First-principles data

compound & space group & system & functional & theoretical band gap E$_g$ [eV] \\
\hline
MgAg2SiSSe3 & Cm & (010) surface, 4.1 Å film & HSE06 hybrid DFT & 3.02 \\
(110)-oriented cubic Fe$_2$CoAl surface & F-43m & 4.0 Å thick & HSE06 hybrid DFT & 0.00 \\
(10-11)-oriented μ-Ta$_6$Ni$_7$ surface & - & 8.2 Å thick & HSE06 hybrid DFT & 0.00 \\
monoclinic ZnCd$_3$Hg$_2$O$_6$ & Cm & - & r2SCAN meta-GGA & 0.49 \\
rhombohedral cesium dibromoiodate(I) & R-3m & (11-20) surface plane, 6.4 Å thick & HSE06 hybrid DFT & 3.18 \\
orthorhombic Mn$_6$Co$_5$Ge & Cmmm & - & optPBE-vdW & 0.00 \\
(110)-oriented tetragonal ScAuAg surface & P4/mmm & 7.4 Å thick & HSE12s & 0.00 \\
RhPt2Zn & - & (100) film, about 8 Å thick ({110} on the underlying tetragonal axes) & HSE06 hybrid DFT & 0.00 \\